Simulation summary

Task: estimate the transition-state theory on r2SCAN+rVV10 result for the reaction Si-O + H2O → Si-OH + H-O of one molecule with one Si-O bond in TiSi2O6 in non-crystalline form (attack on Si bonded to 4 O, cleaving one typical 1.61 Å bond to O that bridges 2 Si at 134°) (remark: not checked against measurements; a learned potential made the glass; other bonds change too; includes the molecule's move from another atom, where it may react more easily; rough, as the saddle's unstable mode wasn't resolved; the attacked bond doesn't fully break; no tunnelling or back reaction).
Answer: log₁₀ A (pre-exponential factor A in s⁻¹, with zero-point correction, 25 °C) 13.2, log₁₀ A (pre-exponential factor A in s⁻¹, with zero-point correction, 400 °C) 12.9 and log₁₀ A (pre-exponential factor A in s⁻¹, with zero-point correction, 900 °C) 12.8

Q: What does HSE06 give for O_N–H_i in h-boron nitride (space group P63/mmc, No. 194) (at the measured lattice, charge +1, spin 1/2, about Cs symmetry, nucleus: B with 3 N at 1.44 to 1.46 Å, 2.98 Å from the atom with the most spin, mean of 2 alike) (remark: in a test radical the isotropic part was over 25% off the all-electron value)?
A: The principal ¹¹B hyperfine coupling constant of smallest magnitude is -2.97 MHz, the intermediate-magnitude principal value of the ¹¹B hyperfine tensor is -5.16 MHz, the largest-magnitude principal value of the ¹¹B hyperfine tensor is -6.11 MHz and the core spin-polarisation contribution to the ¹¹B Fermi contact term is 0.27 MHz.

Task: estimate the RPBE//rev-vdW-DF2 result for the reaction Rh(EtCp)(cod)* → Rh(cyclo[C(CHCH3)CHCHCHCH])(cod)* + H* on Rh(111) precovered with 10.2 H per nm² (1.57 nm² cell, cod: 1,5-cyclooctadiene) (remark: any barrier to entering the layer is left out).
Answer: transition-state energy relative to the gas-phase reactant 1.37 eV

Task: estimate the r2SCAN result for Cl on O's site next to N on O's site in alpha-Al2O3 (space group R-3c) (in its lowest form at each charge) (remark: not checked against measurements).
Answer: relaxation volume ΔV_rel of the +1 charge state, Fermi energy at the valence band edge 13.8 Å3 and relaxation volume ΔV_rel of the +1 charge state, Fermi energy at the conduction band edge 21.8 Å3

Task: estimate the DD-r2SCAN result for In_Si–Sb_Si in elemental silicon (ground-state configuration in each charge state).
Answer: algebraically smallest eigenvalue of P_ij, the elastic dipole tensor, in the 0 charge state (positive if the crystal expands) 12.9 eV, second-largest principal component of the elastic dipole tensor for charge state 0 (positive if the defect expands the lattice) 14.4 eV and elastic dipole tensor, max. principal value (q = 0, > 0 for expansion) 14.4 eV

Q: What does r2SCAN ΔSCF on r2SCAN+rVV10 geometries give for an O atom (in C3H9O4Si; bonded to C and Si; accepting an H bond from O) of the adsorbed product of the step O-SiHMe(OEt)* + O3 → O-SiH(OEt)(OOOMe)* (earlier: SiHMe(OEt)2 binds at O-H and loses OEt as EtOH) on α-cristobalite SiO2(101) with 4.9 single silanols per nm² (coverage 0.61 per nm²) (remark: not checked against measurements; the product may have lower forms)?
A: The core-level O 1s binding-energy shift (relative to O bonded to C and Si in gaseous SiHMe(OEt)2) is 0.53 eV, the initial-state part of the O 1s shift (relative to O bonded to C and Si in gaseous SiHMe(OEt)2) is 1.27 eV and the final-state (screening) part of the O 1s shift (relative to O bonded to C and Si in gaseous SiHMe(OEt)2) is -0.74 eV.

Task: estimate the r2SCAN result for Sn_Ga–N_i in gallium mononitride (charge 0, C1 but nearly Cs symmetry, local vibrational mode: the 4th highest of 4, in a phonon gap) (remark: its lab check passed, but had no case like this).
Answer: wave number within the harmonic approximation 375 cm-1, harmonic frequency ω with nitrogen-15 substituted for the defect's nitrogen-14 atom 370 cm-1 and ω_harm (¹⁴N → ¹⁵N at an N 1.57 Å from the defect N) 371 cm-1

Task: estimate the r2SCAN result for O_i near the Al2O3/In0.5Ga0.5As(001) interface with As termination (8.6 Å into the In0.5Ga0.5As from interface 1, the upper As-terminated (001) face of In0.5Ga0.5As against Al2O3, bonded to 1 As + 1 Ga at charge 0, bonded to 2 Ga + 2 In at charge -2) (remark: one site in one model; one charge is only metastable; its depth differs with its charge; the same calculation in HSE06 missed its lab check).
Answer: defect transition level (0/-2) above E_V of In0.5Ga0.5As 0.78 eV

Task: estimate the r2SCAN ΔSCF on HSE06 geometries result for a Hf atom (bonded to 5 O at 1.91 to 2.17 Å; 2.5 Å from the defect's centre; at the SiO2/HfO2 interface nearest the channel's upper face) at an O vacancy (charge 0; 0.9 Å into the amorphous SiO2 from the SiO2/HfO2 interface nearest the channel's upper face) in a stack of film of HfO2 on SiO2-covered Si(001) (remark: atoms' shifts narrowly missed their lab check; one small model of the interface; includes a wider rearrangement of the stack; its carriers may lie in a trap of the stack's own; atoms move off their sites; a lower structure may be missing; a final state kept from drawing electrons into an empty level; the frozen core made Hf's shifts 21% too large in test molecules).
Answer: Hf 4f BE shift (reference: mean peak position inside the amorphous HfO2, defect absent) 0.24 eV

Task: estimate the PBEsol result for the band of the antisymmetric Zr-O stretch of O bonded to Hf and three Zr (mixed with the Zr-O stretch of O bonded to Hf and two Zr; one mode per cell) at the reacting site after the step HfCl3* → HfCl2* + Cl* (earlier: HfCl4 dissociates at its bond to Cl) on bare monoclinic ZrO2(-111) (1.3 nm² cell) (remark: such values missed their lab check in r2SCAN+rVV10; the product may have lower forms; less sure, as it couples to atoms that were held).
Answer: wave number (harmonic) 524 cm-1

Task: estimate the RPBE//rev-vdW-DF2 result for the formation of AlCl2* and Cl* from AlCl3* on the Al/Sc-terminated Al3Sc(111) slab at an initial coverage of 10.3 Sc* per nm² (1.16 nm² surface supercell) (remark: the surface itself rearranges; the program warned about an electronic state).
Answer: transition-state energy relative to the gas-phase reactant -3.47 eV and ΔΔE_TS (covered − clean, each vs. gas phase) -2.69 eV

Task: estimate the LDA on r2SCAN+rVV10 geometries result for a shorted MIM capacitor with a wurtzite Zn0.67Mg0.33O(0001) dielectric and Mo(110) electrodes (thickness 8 cation planes, ordered alloy, minority cation in zigzag chains, electrode bcc Mo strained to match the film, single polar domain) (remark: the same calculation in HSE06 missed its lab check; the electrode is strained by up to 5.3%; an interface reacted; carriers spilled into the film in r2SCAN+rVV10, so barriers and fields reflect a pinned band edge, not the interface).
Answer: Schottky barrier for electrons Φ_Bn (P away from the contact) -0.67 eV, n-type SBH (polarization into the interface) -0.17 eV, hole SBH at the interface on the tail side of the polarization vector 2.33 eV and p-type Schottky barrier with polarisation pointing towards the interface 1.82 eV